| Crystal | Space group | Method | Cell volume per atom [Å³/atom] |
|---|---|---|---|
| BaPO3 | No. 139 | PBEsol | 13.0 |